Al(N(CH3)2)2I/Al-terminated D0₂₃-ZrAl3(110) by rev-vdW-DF2 (remark: this method missed its lab check on binding energies; some starts fell apart, so it may be short-lived) → harmonic free energy of adsorption at 10 Pa (200 °C) -1.48 eV, harmonic free energy of adsorption at 10 Pa (300 °C) -1.15 eV, harmonic free energy of adsorption at 10 Pa (400 °C) -0.83 eV
amorphous Si3N4 surface with 4.3 F/nm² and 4.3 NH/nm², etch step (*N)3SiF + FNO(g) → (*N)2SiF2 + *N(NO) (FNO breaking the Si-N back bond), at the Si that starts bonded to F at 1.58, N at 1.73, N at 1.77 and N at 1.80 Å, whose 1.77 Å bond breaks, 1.16 nm² cell by transition-state theory on HSE06-D3(BJ)//r2SCAN+rVV10 (remark: r2SCAN+rVV10 missed its lab check on barriers; a lower path may exist; its edge-sharing tetrahedra may be unusually reactive; one patch of a glass that a learned potential made; one site of one small amorphous model; the saddle may be that of another motion; the surface is metastable, as it has a lower form) → log10 of the rate of crossing the barrier in s⁻¹ (from the gas at 1 Torr, per free site, 25 °C) -8.1, log10 of the rate of crossing the barrier in s⁻¹ (from the gas at 1 Torr, per free site, 250 °C) -4.3, log10 of the rate of crossing the barrier in s⁻¹ (from the gas at 1 Torr, per free site, 600 °C) -2.1, log10 of the rate constant of crossing the barrier in s⁻¹ (from the adsorbed state, 25 °C) -2.4, log10 of the rate constant of crossing the barrier in s⁻¹ (from the adsorbed state, 250 °C) 3.4, log10 of the rate constant of crossing the barrier in s⁻¹ (from the adsorbed state, 600 °C) 6.6
In-Ga-O in the amorphous phase (In:Ga at. ratio 1:1), In atom (with a share of the trapped electrons; neighbours O at 2.11, 2.20, 2.24 and 2.33 Å; nearest metal In at 2.66 Å; 3.5 Å from the defect) at interstitial H (charge -1; as a hydroxyl; nearest metals Ga at 2.3 Å, Ga at 2.6 Å, In at 2.6 Å, Ga at 2.6 Å and In at 2.7 Å) by r2SCAN (remark: such values missed their lab check, which had only other elements; a learned potential made the glass; metals trap two of the electrons, and in HSE06 such forms are almost never as stable as charge +1; includes a lasting rearrangement of the glass) → quadrupole coupling C_Q of ¹¹⁵In -270 MHz, field-gradient asymmetry η 0.65
amorphous La2Si2O7, reaction Si-O + NH3 → Si-NH2 + H-O of one molecule with one Si-O bond, at one 1.71 Å bond picked as typical, with the attacked Si bonded to 4 O, and the leaving O to 2 Si and 1 La at angles of 88° and 127° to the bond by r2SCAN+rVV10 (remark: this method missed its lab check on reaction energies; a learned potential made the glass; other bonds change too; the search is unsure in glasses with a metal; includes a lasting rearrangement of the glass) → free energy of reaction (each gas at 1 bar, 25 °C) 1.63 eV, free energy of reaction (each gas at 1 bar, 400 °C) 2.29 eV, free energy of reaction (each gas at 1 bar, 900 °C) 3.13 eV
Q³ α-cristobalite SiO2(101) surface (4.9 SiOH nm⁻²), gain peak (mostly the antisymmetric N-H stretch of NH2 bonded to Hf) in the infrared difference spectrum (after less before, reacting groups only, field normal to the surface, 20 cm-1 line width) of the step O-HfBr3* + NH3 → O-HfBr2(NH2)* + HBr (earlier: HfBr4 binds at O-H and loses Br as HBr), 1.6 nm² cell by r2SCAN+rVV10 (remark: not checked against measurements; the product may have lower forms) → infrared intensity gained (per cell, as that of one line of the same height) 7.8 km/mol
SiHCl3 adsorbed on the Co/Si-terminated (100) surface of CoSi precovered with 3.2 Me-amd per nm², 1.56 nm² cell, Me-amd: N,N'-dimethylacetamidinate by rev-vdW-DF2 (remark: the layer has a lower arrangement that the search missed) → longest Cl-Si bond length within the adsorbate 2.05 Å, Si-H bond length within the adsorbate 1.48 Å
freestanding Hf0.5Zr0.5O2 membrane with (101) faces and 8 cation layers, derived from the polar oIII polymorph (Pca2_1), polar axis c, Hf and Zr in alternate planes, 1×2 cell, with 1 × (O²⁻ added on the positive face and O²⁻ taken off on the negative face) per 74 Å² cell by r2SCAN+rVV10 (remark: not checked against measurements) → effective coordination number in cation layer 1 (counted from the polarization's positive face) 4.9, effective coordination number in cation layer 2 (counted from the polarization's positive face) 6.2, effective coordination number in cation layer 3 (counted from the polarization's positive face) 6.7, effective coordination number in cation layer 4 (counted from the polarization's positive face) 6.8, effective coordination number in cation layer 5 (counted from the polarization's positive face) 6.8, effective coordination number in cation layer 6 (counted from the polarization's positive face) 6.7
gas-phase oxidative addition IrCp + NH3 → IrH(NH2)Cp by ωB97X-D3(BJ) → Hirshfeld charge on the Ir in the first reactant 0.05 e, N-H distance (reacting bond in the second reactant) 1.01 Å, N-H Mayer bond order (reacting bond in the second reactant) 1.00, Hirshfeld charge on the N in the second reactant -0.33 e
w-aluminum nitride, Sb_N, charge +3, spin 3/2, about C3v symmetry by DD-PBE0 on HSE06 geometries (remark: the ground state is unsure) → net spin on all the Al atoms 0.49 electrons, net spin on all the N atoms 1.19 electrons, net spin on all the Sb atoms 1.32 electrons
transition state of the gas-phase ligand exchange PtH(CH3)2Cp + SiH4 → PtH2(CH3)Cp + SiH3CH3, singlet path by ωB97X-D3(BJ) → Pt-C distance (breaking bond) 2.26 Å, Pt-C Mayer bond order (breaking bond) 0.46, Si-H distance (breaking bond) 1.77 Å, Si-H Mayer bond order (breaking bond) 0.51, Pt-H distance (forming bond) 1.75 Å, Pt-H Mayer bond order (forming bond) 0.41
monoclinic zirconium dioxide (P2_1/c), Te_O, charge -1, spin 1/2, on the O site with 3 Zr at a mean 2.09 Å, about C1 symmetry, nucleus: Zr with 7 O at 2.06 to 2.26 Å, 3.22 Å from the atom with the most spin by r2SCAN on HSE06 geometries (remark: not checked against measurements) → quadrupole coupling eQVzz/h of ⁹¹Zr -32.2 MHz
zirconium in place of an titanium atom in amorphous Ti47N33O20, mean over sites by r2SCAN (remark: not checked against measurements; a learned potential made the glass; sites were chosen for an easy hop of the host's atom) → binding energy to a neighbouring Ti vacancy (positive if they attract) 0.26 eV, barrier to hop into a neighbouring Ti vacancy 0.82 eV, activation energy of the vacancy hop relative to Ti's own (barrier difference less binding) -0.36 eV
As dangling bond (backed by three Ga) with added OH near the interface of HfO2 on GaAs(110), 1.1 Å into the GaAs from interface 2, the lower (110) face of GaAs against HfO2 by r2SCAN (remark: one site in one model; one charge is only metastable; a lower structure may be missing; the passivant also bonds to other atoms; the passivant doesn't stay bonded at the defect; the defect moves or rebonds away from this site; its depth differs with its charge; the same calculation in HSE06 missed its lab check) → transition level above valence band of GaAs (0/-1) -0.68 eV
amorphous Ga-Zn oxide (Ga:Zn = 2:1), Zn atom (bonded to 4 O; 3.37 Å from the defect) at an O vacancy (charge +2; the missing O was bonded to 3 Ga; nearest metals Ga at 2.5 Å, Ga at 3.3 Å, Zn at 3.3 Å, Zn at 3.4 Å and Ga at 3.5 Å) by HSE06 on r2SCAN geometries (remark: such values missed their lab check; a learned potential made the glass; includes a lasting rearrangement of the glass; the sign means little, as η is near 1) → quadrupole coupling C_Q of ⁶⁷Zn -15.7 MHz
Al7BN8 (Cm), Ru on Al's site, an ordered alloy, on the 4b site with 4 N neighbours at a mean 1.90 Å by DD-RSH-CAM → emission width at 300 K (electron capture at charge +1) 0.70 eV
a-In–Ga–Zn–O with cation ratio In:Ga:Zn = 2:1:3, O atom (neighbours Zn at 1.86 Å (which has 3 O), Zn at 1.97 Å (4 O), Zn at 2.05 Å (3 O), Zn at 2.07 Å (4 O); 2.51 Å from the defect) at an O vacancy holding two H (charge 0; as two H on metals; the missing O was bonded to 2 In and 2 Zn; nearest metals In at 2.2 Å, In at 2.2 Å, Zn at 2.4 Å, Zn at 3.1 Å and Zn at 3.1 Å) by HSE06 on r2SCAN geometries (remark: such values missed their lab check; a learned potential made the glass) → quadrupole coupling C_Q of ¹⁷O -1.31 MHz, field-gradient asymmetry η 0.88
Cl-precovered Ir(111) (7.8 Cl per nm²) with adsorbed SiH3SiH2, 1.03 nm² cell by optB88-vdW//rev-vdW-DF2 (remark: the same calculation in rev-vdW-DF2 missed its lab check on clean surfaces; a bond is so stretched that an adsorbate may be little more than its pieces; the search may have missed a lower arrangement of the layer) → formation energy (against SiH4(g) and H2(g)) -1.97 eV
Al(CH3)3 on Al-terminated Al3Ti(110) with 10.0 Cl atoms per nm² preadsorbed, 1.4 nm² cell by RPBE//rev-vdW-DF2 (remark: the same calculation in rev-vdW-DF2 missed its lab check on clean surfaces; the surface itself rearranges; the layer has a lower arrangement that the search missed; may include a further rebuilding of the surface) → adsorption energy (negative if bound) 0.19 eV
Ga-Zn-O in the amorphous phase (Ga:Zn at. ratio 1:2), Zn atom (bonded to 4 O; 3.85 Å from the defect) at an O vacancy (charge +2; the missing O was bonded to 1 Ga and 2 Zn; nearest metals Zn at 2.1 Å, Zn at 2.1 Å, Ga at 2.5 Å, Zn at 2.9 Å and Zn at 3.3 Å) by HSE06 on r2SCAN geometries (remark: such values missed their lab check; a learned potential made the glass; includes a lasting rearrangement of the glass) → quadrupole coupling C_Q of ⁶⁷Zn 26.1 MHz
intermediate in the aqueous cleavage of the Si-Cl bond of Si(SiH3)3-Cl (a cluster model of silicon after a halogen's etch) by HF, 2 further explicit waters, etchant at 1 mol/L, associative path; at this point: adduct by B3LYP-D4/C-PCM → Si-Cl distance (bond to the leaving group) 2.628 Å, Si-F distance (new bond) 1.772 Å, angle between the new bond and the bond to the leaving group 180 degrees
C-doped BAs (F-43m, 3.12% of As sites substituted, 1.1×10²¹ cm⁻³), periodic array of neutral dopants, at the undoped r2SCAN lattice by r2SCAN (remark: not checked against measurements) → change from spin-orbit coupling in the Fermi level's depth in the band (undoped host with as many holes in rigid bands) 0.064 eV
bulk HfF4 (C2/c), etch reaction HfF4(s) + NH3(g) → HfF3(NH2)(g) + HF(g) by rev-vdW-DF2//r2SCAN+rVV10 (remark: only r2SCAN+rVV10 has a lab check's verdict) → overall reaction energy per atom removed 3.12 eV
HfSiO4 (amorphous), reaction Si-O + NH3 → Si-NH2 + H-O of one molecule with one Si-O bond, lowest found in a search over such bonds by PBE0-D3(BJ) on r2SCAN+rVV10 geometries (remark: the same calculation in r2SCAN+rVV10 missed its lab check on reaction energies; a learned potential made the glass; the search is unsure in glasses with a metal) → reaction energy (from the free gas and the empty glass, negative if favourable) -0.59 eV
tetragonal Hf0.5Zr0.5O2 (P42/nmc) doped with nitrogen on 3.12% of the anion sites, charge-balanced by oxygen vacancies on 1.56% of the O sites, clamped to the polar phase's (111) plane at +2% biaxial strain, in its own lowest orientation, one quasi-random Hf16Zr16O61N2 cell by r2SCAN+rVV10 (remark: the tetragonal cell is distorted, and is tetragonal only on average) → effective coordination number of Hf 6.5, mean bond length of Hf 2.134 Å, effective coordination number of Zr 6.4, mean bond length of Zr 2.151 Å, effective coordination number of O 3.3, mean bond length of O 2.144 Å